r²SCAN+rVV10 run on trigonal Cd2SrSb2(0001) surface (space group No. 164) finished: surface energy σ = 0.52 J/m2
r²SCAN+rVV10 run on tetragonal GaAgGeSe4 (space group No. 82) finished: G-modulus = 20 GPa, Young's modulus = 50 GPa
r2SCAN run on tetragonal HfAl7Cd16Ag8O32 (space group No. 121) finished: heat of formation = -1.65 eV/atom
r2SCAN run on tetragonal Ti2CO (space group No. 141), neutral vacant oxygen site, O-rich limit finished: E_f = 5.12 eV
HSE06 with spin-orbit coupling where it matters, over all directions run on orthorhombic MgSnN2 (magnesium tin nitride) (space group No. 33) finished: average electron effective mass = 0.21 m_0
r2SCAN run on HfSeI (space group Pmmn) finished: bulk modulus B0 = 22 GPa
r2SCAN run on NiHf2N2 (space group I4/mmm) finished: elongation of the equilibrium crystal habit = 1, particle flatness (Wulff model) = 1.19, Wulff area fraction of the main facet family = 53 %, weighted surface energy of the Wulff shape = 1.782 J/m2, nanoparticle formation energy (size 5 nm) = -1.377 eV/atom, equilibrium crystal shape (ECS) sphericity Ψ = 0.85
the study of doping limits (r²SCAN, against HSE06's band edges) run on monoclinic Mo4Y2O15 (space group No. 14) finished: n-type doping limit below the conduction band minimum = 0.45 eV, p-type pinning level E_pin − E_VBM = 1.96 eV
r²SCAN+rVV10 run on monoclinic RhI3 (rhodium triiodide) (space group No. 12) finished: average volume per atom = 32.7 A^3/atom
r²SCAN+rVV10 run on trigonal Ga2Mg2Se3S2 (space group No. 164) finished: heat of formation = -1.14 eV/atom
HSE06+D3 run on trigonal SrSiTeO6 (space group No. 149) finished: computed band-gap energy = 5.73 eV
HSE06 run on rhombohedral GaBiO3 (space group No. 161) finished: average volume per atom = 12.2 A^3/atom
HSE06 run on monoclinic SiSeS (space group No. 14) finished: computed direct gap Eg^dir = 3.72 eV, computed Eg (with SOC) = 3.69 eV
r2SCAN run on monoclinic Co2Y13 (space group No. 12) finished: average volume per atom = 30.3 A^3/atom
r²SCAN+rVV10 run on monoclinic Ho2CaTe2Se2 (space group No. 10) finished: heat of formation = -1.96 eV/atom
r²SCAN+rVV10 run on orthorhombic AgC6F5 ((pentafluorophenyl)silver(I)) (space group No. 63), (310) slab finished: surface energy σ = 0.17 J/m2
a search for surface states (r²SCAN) run on Ca2SiO4 (space group Fd-3m) finished: computed extension of empty surface states into the gap from the conduction band edge = 0.00 eV, computed extent of occupied surface states into the band gap = 0.14 eV, computed combined extension of occupied and unoccupied surface states into the gap = 0.14 eV
r²SCANh run on monoclinic Nb12Ga3AsO36 (space group No. 8) finished: heat of formation = -2.61 eV/atom
r2SCAN run on BaPb3Bi (space group R3m) finished: ρ_calc = 8.30 g/cm3, decomposition energy (negative if stable) = 91 meV atom⁻¹, E_coh = 2.91 eV/atom, N(EF) = 0.54 per eV per atom
r2SCAN run on cubic Sc16HgGe7Se32(100) surface (space group No. 215) finished: ionisation energy = 4.79 eV
r2SCAN run on SrNi4Sn2 (space group I4/mcm), (101) surface, no spin finished: E_vac − EF = 3.62 eV
RPBE run on orthorhombic AgCa2Si3(111) surface (space group No. 69) finished: Ead of N using RPBE = -0.49 eV
r²SCAN+rVV10 run on NiAs-type vanadium monophosphide (space group No. 194), spin polarization neglected finished: G-modulus = 117 GPa, Young's modulus = 289 GPa
HSE06 run on BaSiO3 (space group P21/c) finished: computed direct gap Eg^dir = 6.49 eV